First-principles data

HSE06 on r²SCAN+rVV10 geometries predicts that rock salt AlN with Li on 16.7% of the cation sites and P on 16.7% of the cation sites (stress-free, one quasi-random Al32Li8P8N48 cell) (remark: not checked against measurements) has a highest filled level relative to the wurtzite phase's (aligned at the anions) of -1.34 eV and a lowest empty level relative to the wurtzite phase's (aligned at the anions) of 0.76 eV.
HSE06 on r²SCAN+rVV10 geometries gives rock salt AlN with Be on 12.5% of the cation sites and Ti on 12.5% of the cation sites (stress-free, one quasi-random Al36Be6Ti6N48 cell) (remark: not checked against measurements) a highest filled level relative to the wurtzite phase's (aligned at the anions) of 0.36 eV and a lowest empty level relative to the wurtzite phase's (aligned at the anions) of -0.09 eV.
HSE06 on r²SCAN+rVV10 geometries gives rock salt-type AlN:Mg,Sn (8.33% Mg, 8.33% Sn, relative to all cations) (zero stress, one Al₄₀Mg₄Sn₄N₄₈ special quasirandom structure (SQS)) (remark: not checked against measurements) a highest filled level relative to the wurtzite phase's (aligned at the anions) of 0.42 eV and a lowest empty level relative to the wurtzite phase's (aligned at the anions) of 1.39 eV.
HSE06 on r²SCAN+rVV10 geometries predicts that rock salt-type AlN:Be,Zr (12.5% Be, 12.5% Zr, relative to all cations) (zero stress, one Al₃₆Be₆Zr₆N₄₈ special quasirandom structure (SQS)) (remark: not checked against measurements) has a highest filled level relative to the wurtzite phase's (aligned at the anions) of 0.21 eV and a lowest empty level relative to the wurtzite phase's (aligned at the anions) of -0.13 eV.